Relaxed structures from a DFT study of B on Si's site next to a vacancy of Si in SiC (F-43m)

They can include metastable forms and reference structures, such as a clean host or a free molecule. Learned potentials proposed many of the starting structures, and made any amorphous part.

A periodic cell (BC128Si126, charge -2, net moment 3 μB), relaxed in r2SCAN:
255
Lattice="-8.7134 8.7134 8.7134 8.7134 -8.7134 8.7134 8.7134 8.7134 -8.7134" pbc="T T T"
Si 8.71 8.713 -8.71
C 7.619 7.625 -7.619
Si 6.532 8.714 -6.532
C 5.444 7.623 -5.444
Si 13.068 4.356 -4.356
Si 6.534 6.528 -4.357
Si 10.891 6.534 -4.355
Si 4.355 8.713 -4.355
C 3.263 3.269 -3.263
C 5.444 5.441 -3.27
C 9.801 5.444 -3.271
C 3.266 7.624 -3.266
C 7.623 7.623 -3.269
C 5.445 9.805 -3.269
C 3.272 11.99 -3.272
Si 6.534 4.338 -2.189
Si 2.179 4.354 -2.179
Si 10.89 4.356 -2.179
Si 4.356 6.529 -2.18
Si 8.714 6.532 -2.18
Si 2.174 8.713 -2.174
Si 6.533 8.714 -2.181
Si 4.356 10.899 -2.182
Si 2.18 13.079 -2.18
C 3.262 1.094 -1.082
C 7.632 1.084 -1.08
C 16.334 1.091 -1.086
C 1.086 3.271 -1.086
C 5.44 3.275 -1.08
C 9.8 3.265 -1.092
C 14.157 3.266 -1.092
C 3.265 5.448 -1.087
C 7.623 5.44 -1.094
C 11.979 5.445 -1.091
C 1.084 7.629 -1.084
C 5.445 7.623 -1.091
C 9.801 7.622 -1.091
C 3.268 9.806 -1.091
C 7.62 9.803 -1.094
C 1.09 11.982 -1.091
C 1.078 16.343 -1.078
Si 8.716 0 0.001
Si 13.068 0 -0.001
Si 2.177 2.179 -0.001
Si 6.534 2.177 -0.007
Si 10.891 2.181 0
Si -0.003 4.365 0.002
Si 4.355 4.359 0.001
Si 8.715 4.356 -0.002
Si 2.171 6.538 0.001
Si 6.535 6.531 -0.003
Si -0.025 8.709 0.025
Si 4.355 8.714 -0.002
Si 2.172 10.89 0.003
Si -0.004 13.063 0.004
C 3.267 -1.089 1.089
C 7.627 -1.092 1.092
C 11.982 -1.091 1.09
C 1.086 1.091 1.092
C 5.445 1.09 1.089
C 9.807 1.089 1.093
C 14.157 1.091 1.09
C -1.09 3.269 1.09
C 3.263 3.272 1.092
C 7.625 3.268 1.09
C 11.981 3.27 1.088
C 5.444 5.449 1.092
C 9.802 5.448 1.087
C 1.081 5.456 1.091
C 3.267 7.626 1.089
C 7.621 7.622 1.086
C -1.13 7.681 1.13
C 1.09 9.803 1.086
C 5.446 9.804 1.087
C -1.088 11.978 1.088
C 3.268 11.978 1.09
C 1.088 14.158 1.089
Si 2.178 0 2.177
Si 6.535 0.001 2.176
Si 10.894 0 2.18
Si -0.001 2.182 2.179
Si 4.355 2.179 2.176
Si 8.718 2.183 2.178
Si 13.071 2.185 2.18
Si -2.178 4.371 2.178
Si 2.17 4.364 2.178
Si 6.535 4.357 2.178
Si 10.906 4.376 2.181
Si 4.354 6.537 2.179
Si 8.716 6.537 2.18
Si -0.033 6.567 2.171
B -2.166 8.707 2.166
Si 2.169 8.713 2.178
Si 6.537 8.714 2.178
Si -0.037 10.853 2.183
Si 4.354 10.89 2.179
Si -2.18 13.055 2.18
Si 2.168 13.06 2.178
Si -0.003 15.245 2.179
C -3.042 7.607 3.042
C -1.152 9.732 3.191
C 7.621 -3.265 3.269
C 1.088 -1.089 3.268
C 5.444 -1.089 3.267
C 9.805 -1.09 3.269
C -1.09 1.091 3.27
C 3.268 1.088 3.268
C 7.626 1.091 3.267
C 11.982 1.091 3.269
C -3.267 3.273 3.267
C 1.092 3.266 3.27
C 5.445 3.267 3.268
C 9.809 3.275 3.266
C -1.078 5.44 3.269
C 3.266 5.447 3.269
C 7.622 5.445 3.267
C 1.087 7.624 3.266
C 5.446 7.625 3.269
C 9.797 7.622 3.265
C 3.267 9.801 3.267
C -3.265 11.975 3.265
C 1.077 11.968 3.262
C -1.09 14.157 3.266
C 3.264 14.156 3.267
Si -2.181 6.59 4.319
Si -0.041 8.719 4.319
Si -2.193 10.829 4.312
Si 8.712 -4.355 4.358
Si 6.534 -2.176 4.359
Si 10.893 -2.184 4.357
Si 0.001 0 4.359
Si 4.357 0 4.359
Si 8.715 0 4.358
Si -2.18 2.185 4.356
Si 2.18 2.178 4.358
Si 6.534 2.177 4.359
Si 10.895 2.186 4.358
Si -4.352 4.381 4.351
Si -0.001 4.362 4.353
Si 4.355 4.356 4.358
Si 8.714 4.358 4.359
Si 2.17 6.539 4.353
Si 6.537 6.534 4.359
Si 4.354 8.713 4.356
Si 2.167 10.888 4.353
Si -4.353 13.051 4.353
Si -0.005 13.058 4.353
C 5.444 -3.266 5.447
C 9.8 -3.265 5.449
C 3.268 -1.09 5.447
C 7.624 -1.088 5.446
C 1.092 1.089 5.45
C 5.446 1.088 5.446
C 9.804 1.092 5.445
C -1.089 3.27 5.446
C 3.27 3.265 5.449
C 7.623 3.265 5.445
C 1.091 5.445 5.448
C 5.447 5.442 5.449
C 9.798 5.442 5.44
C -3.261 5.472 5.427
C -1.085 7.626 5.448
C 3.266 7.624 5.445
C 7.624 7.625 5.447
C 1.076 9.798 5.433
C 5.445 9.802 5.446
C -1.09 11.968 5.428
C 3.264 11.979 5.443
C 7.621 -5.441 5.45
C -5.531 7.554 5.531
C -3.183 9.889 5.54
Si 8.714 -6.535 6.536
Si 6.535 -4.349 6.543
Si 4.36 -2.174 6.543
Si 8.712 -2.176 6.542
Si 2.187 0.001 6.546
Si 6.536 0 6.544
Si 0 2.181 6.536
Si 4.36 2.174 6.546
Si 8.711 2.176 6.541
Si 6.535 4.347 6.545
Si -2.181 4.376 6.521
Si 2.178 4.356 6.537
Si -0.005 6.541 6.528
Si 4.355 6.534 6.536
Si 8.719 6.535 6.536
Si -4.355 6.56 6.514
Si -6.524 8.717 6.523
Si -2.19 8.708 6.522
Si 2.167 8.714 6.526
Si 6.536 8.713 6.536
Si -4.361 10.877 6.523
Si -0.01 10.886 6.525
Si 4.355 10.892 6.533
C 7.622 -3.257 7.632
C 5.447 -1.089 7.626
C 3.281 1.084 7.637
C 7.627 1.09 7.623
C -3.266 3.275 7.618
C 1.092 3.265 7.626
C 5.451 3.254 7.636
C -5.44 5.442 7.629
C -1.087 5.448 7.624
C 3.271 5.444 7.625
C 7.624 5.445 7.625
C -3.265 7.622 7.63
C 1.091 7.622 7.625
C 5.445 7.624 7.625
C 3.263 9.802 7.621
Si 6.534 -6.532 8.714
Si 4.361 -4.352 8.714
Si 2.185 -2.172 8.718
Si 6.542 -2.147 8.746
Si -0.001 0 8.711
Si -2.179 2.183 8.709
Si 2.188 2.172 8.723
Si 4.36 4.345 8.718
Si -4.359 4.358 8.713
Si 0.001 4.356 8.712
Si -6.536 6.535 8.707
Si -2.18 6.537 8.711
Si 2.179 6.532 8.713
Si 6.534 6.531 8.716
Si -4.358 8.714 8.706
Si 4.394 0.006 8.754
Si 6.53 2.14 8.75
C 5.445 -3.273 9.791
C 3.265 -1.088 9.798
C 1.08 1.084 9.794
C -1.09 3.268 9.802
C 3.285 3.254 9.803
C -3.267 5.445 9.804
C 1.094 5.44 9.804
C 5.447 5.444 9.803
C 5.522 1.018 9.865
Si 4.394 -2.123 10.894
Si 2.191 -0.005 10.904
Si 4.401 2.116 10.906
Si 0.006 2.177 10.892
Si 2.189 4.338 10.893
Si -2.178 4.357 10.892
Si -4.36 6.534 10.89
Si 0.003 6.531 10.892
Si 4.357 6.528 10.893
C 3.173 1.175 11.896
C 3.286 -3.242 11.974
C -1.09 1.09 11.982
C -3.268 3.267 11.982
C 1.08 3.275 11.986
C 3.269 5.441 11.982
Si 2.199 -2.154 13.068
Si 0.008 0.001 13.071
Si -2.177 2.179 13.072
Si 2.19 2.164 13.074
C 1.082 1.094 14.165
